We ran DFT-r2SCAN on an O atom (bonded to 2 Ga and 1 Zn; 3.13 Å from the defect) at an O vacancy (charge 0; the missing O was bonded to 2 In and 1 Ga; nearest metals Ga at 1.9 Å, In at 1.9 Å, In at 2.4 Å, Zn at 3.3 Å and Zn at 3.4 Å) in low-density amorphous InGaZnO4 (4.75 g/cm³) (remark: such values missed their lab check; a learned potential made the glass; the structure isn't a minimum in HSE06) and found that its ¹⁷O quadrupole coupling constant (C_Q) is 5.77 MHz and its electric field gradient asymmetry parameter is 0.59.
When the initial uptake of MoCl5 after the inhibitor bis(dimethylamino)dimethylsilane (100 Pa; a full layer wherever it stays) on model native CuO_x surface (Cu2O(100), 5.6 bridge-bonded OH per nm²) relative to an amorphous SiO2 surface (4.1 OH per nm²) (10 Pa precursor partial pressure) is calculated with transition-state theory on HSE06-D3(BJ)//r2SCAN+rVV10 (no better than guessing on published processes) (remark: r2SCAN+rVV10 missed its lab check on sticking probabilities; first steps on ideal surfaces, not a film's selectivity; one patch of a glass that a learned potential made; the slab has a lower form; this approach missed its lab check on selectivity; uptake on oxidised Cu may be too high), the log10(rate on oxidised Cu / rate on SiO2) at 250 °C is 8.8.
We ran ωB97X-D3(BJ) on gaseous FeBr2⁻ (quartet, anion of: iron dibromide) and found that its E_ZPE is 0.041 eV.
We ran rev-vdW-DF2//r2SCAN+rVV10 on the reaction Zr* + 4 F* + 2 Hacac(g) → Zr vacancy + ZrF2(acac)2(g) + 2 HF(g) at a top Zr atom (originally bonded to 6 F) on amorphous ZrF4 (1.39 nm² cell) (remark: r2SCAN+rVV10 missed its lab check on which materials etch; one site of one small amorphous model) and found that its energy change of the overall reaction per etched atom is 2.15 eV.
When a substitutional tin impurity at the silicon site in Si2N2O (Cmc21, No. 36) (M_tot = 1 μ_B at q = -1, M_tot = 0 μ_B at q = -2) is calculated with DD-r2SCAN (remark: one charge is never the lowest (negative U)), the (-/2-) defect level above the top of the valence band is 5.46 eV and the (-/2-) defect level below the bottom of the conduction band is 2.59 eV.
When the O-site F dopant in amorphous InGaZnO (In/Ga/Zn = 2/2/1) (site average) is calculated with HSE06 (relaxed in HSE06) (remark: a learned potential made the glass; not checked against measurements; some sites trap no further electrons; some of its traps are shallow in r2SCAN, and may ionise in a larger cell), the (+/-) defect level below the bottom of the conduction band is -0.64 eV.
When MoO2Br2* → MoOBr2* + O* on Mo(110) with 6.2 × 10¹⁴ O atoms/cm² present beforehand (in-plane cell area 1.12 nm²) is calculated with RPBE//rev-vdW-DF2 (remark: the layer rearranges into a higher form than its reference, and a lower one may exist; it may split as it lands), the ETS − EIS, with the adsorbed reactant as initial state is 0.45 eV.
When the aqueous equilibrium [NbOCl(OH)2(H2O)2] ⇌ [NbOCl(OH)3(H2O)]⁻ + H⁺ is calculated with r2SCAN-D4/SMD//B3LYP-D4 with no outer waters and a literature proton hydration energy (remark: the same calculation in ωB97M-V/SMD missed its lab check; the method's mean absolute error on like measurements is 4.0 log units), the dissociation constant (pKa, 25 °C) is 4.1.